Computed values

According to EAM (force field), CoNiAl2 (space group P21) has an isotropic shear modulus μ (Hill approximation) of 75.54 GPa, a polycrystalline Young's modulus (Hill) of 198.3 GPa, a Poisson's ratio (Voigt–Reuss–Hill average) of 0.312, an isotropic aggregate V<sub>P</sub> of 6.748 km/s, a S-wave velocity of the polycrystalline material of 3.524 km/s and a Debye temperature from elastic wave velocities of 516.9 K.
According to DFT (LDA), the (100) surface of LiSbF<sub>2</sub>Br<sub>2</sub> (space group Pmn2<sub>1</sub>, #31) (3.9 Å thick film) (remark: doubtful: it includes the strain energy of another functional's geometry) has an E<sub>surf</sub> of 0.18 J/m2.
According to DFT-r2SCAN, the (10-11) surface of ilmenite-type NaNbO<sub>3</sub> (space group R-3, #148) (13.4 Å thick film) (remark: doubtful: it includes the strain energy of another functional's geometry) has an E<sub>surf</sub> of 0.73 J/m2.
According to DFT-PBE, the (100) surface of PdPtSn<sub>8</sub> (space group C222, #21) (6.4 Å thick film) has an electronic density of states near the Fermi level (within about 0.2 eV) of 0.319 states/eV per atom.
According to r2SCAN+D4, a nanosheet of CuTe has a workfunction of 4.71 eV.
At the DFT-PBE level, a neutral Cr-on-Fe antisite (Cr<sub>Fe</sub>) in CrFeB<sub>4</sub> (space group P-6m2, #187) (24-atom supercell) shows an electronic density of states near the Fermi level (within about 0.4 eV) of 0.443 states/eV per atom.
At the DFT-PBEsol level, Zn replacing Al (Zn<sub>Al</sub>) (next to 8 Al, 3 Mo and 1 Ti) in TiMoAl<sub>6</sub> (space group C2/m, #12) (1 out of 18) shows an electronic density of states near the Fermi level (within about 0.4 eV) of 0.311 states/eV per atom.
According to DFT-PBE, the (010) surface of CaMgC<sub>4</sub> (space group Cm, #8) (7.4 Å thick film) has an E<sub>surf</sub> of 0.36 J/m2.